Hf$_{2}$Co$_{21}$B$_{6}$ in Fm-3m, cubic was studied in GGA-PBE, where its mass per unit volume equals 9.332 g/cm^3, its ⟨d$_{NN}$⟩ equals 2.132 Å, its cell parameter a equals 10.57 Å and its average of the 4 shortest interatomic distances from the Hf site equals 2.485 Å. Measurements on it find a = 10.574 Å (Cr23C6 type (tau)).
Within r²SCAN+D3(BJ), WZrS2Se2 in Pm is found to have a mass per unit volume of 6.445 g/cm^3, a ⟨d$_{NN}$⟩ of 2.487 Å, a cell parameter a of 6.000 Å, a length of lattice vector b of 3.392 Å, a lattice constant c of 12.59 Å and a conventional-cell β of 90.40 °.
FePb2TaO6 in Fm-3m was studied in GGA-PBE (remark: not the ground state), where its mass per unit volume equals 9.419 g/cm^3, its ⟨d$_{NN}$⟩ equals 2.176 Å, its cell parameter a equals 8.077 Å and its average of the 6 shortest interatomic distances from the Fe site equals 2.037 Å.
Within GGA-PBE, In$_{4}$AlGa$_{3}$N$_{7}$Sb in Pm, monoclinic is found to have a mass per unit volume of 6.180 g/cm^3, a ⟨d$_{NN}$⟩ of 2.063 Å, a cell parameter a of 8.264 Å, a length of lattice vector b of 3.466 Å, a lattice constant c of 8.594 Å and a conventional-cell β of 92.20 °.
IrPd$_{3}$Si$_{4}$ in Pm, monoclinic was studied in GGA-PBE, where its mass per unit volume equals 8.663 g/cm^3, its ⟨d$_{NN}$⟩ equals 2.434 Å, its cell parameter a equals 5.604 Å, its length of lattice vector b equals 3.463 Å, its lattice constant c equals 6.162 Å and its conventional-cell β equals 90.28 °.
Sn3STe2 in P-3m1 (P-3m1 order with 17% unlike pairs) was studied in GGA-PBE, where its mass per unit volume equals 5.931 g/cm^3, its ⟨d$_{NN}$⟩ equals 3.089 Å, its cell parameter a equals 4.400 Å and its lattice constant c equals 21.49 Å.
Within rev-vdW-DF2, GaBPSb in R3m, rhombohedral is found to have a mass per unit volume of 5.181 g/cm^3, a ⟨d$_{NN}$⟩ of 2.195 Å, a cell parameter a of 3.186 Å, a lattice constant c of 25.51 Å and a d$_{avg}$ (Ga site to first-shell neighbours) of 2.533 Å.
Zr$_{3}$CN$_{2}$ in Immm, orthorhombic was studied in GGA-PBE, where its mass per unit volume equals 6.969 g/cm^3, its ⟨d$_{NN}$⟩ equals 2.308 Å, its cell parameter a equals 3.280 Å, its length of lattice vector b equals 4.627 Å, its lattice constant c equals 9.851 Å and its average of the 6 shortest interatomic distances from the Zr site equals 2.318 Å.
Within GGA-PBE, SiPd in I-4m2, tetragonal is found to have a mass per unit volume of 7.068 g/cm^3, a ⟨d$_{NN}$⟩ of 2.511 Å, a cell parameter a of 4.838 Å, a lattice constant c of 2.700 Å and an average of the 6 shortest interatomic distances from the Pd site of 2.574 Å. When SiPd (MnP type, Pnma) is measured, the density is 7.62 g/cm³ (X-ray density).
Within GGA-PBEsol, HfSnO$_{2}$ in P321, trigonal is found to have a mass per unit volume of 8.643 g/cm^3, a ⟨d$_{NN}$⟩ of 2.091 Å, a cell parameter a of 5.373 Å, a lattice constant c of 7.590 Å and a d$_{avg}$ (Sn site to first-shell neighbours) of 2.547 Å.
α-Sn in Fd-3m (-0.8% uniaxial strain along [001]) was studied in GGA-PBE, where its mass per unit volume equals 5.361 g/cm^3, its ⟨d$_{NN}$⟩ equals 2.880 Å, its minimum first-shell coordination distance d$_{min}$ of Sn equals 2.880 Å, its longest Sn–neighbour distance in the first coordination sphere equals 2.880 Å and its mean strain normal to the load axis equals 0.272 %. When unstrained Sn (gray tin, diamond type, Fd-3m) is measured, the density is 5.8 g/cm³.
TaMoO4 in P-421m was studied in GGA-PBEsol, where its mass per unit volume equals 8.346 g/cm^3, its ⟨d$_{NN}$⟩ equals 1.986 Å, its cell parameter a equals 4.899 Å, its lattice constant c equals 5.653 Å and its average of the 6 shortest interatomic distances from the Mo site equals 2.011 Å.